Crystal & Theory & d_min(adatom–Rh) at the saddle point of the lowest-energy hopping path [angstrom] & z_TS − z_top(clean) for the lowest-barrier hop [angstrom] & q_Bader(TS), lowest-barrier hop [e] & Size of the adatom's Hirshfeld spin moment at the activated state of the easiest hop [μB] \\
\hline
a single Mn adatom on Rh(110) & DFT (PBEsol) & 2.36 & 1.20 & 0.62 & 4.04 \\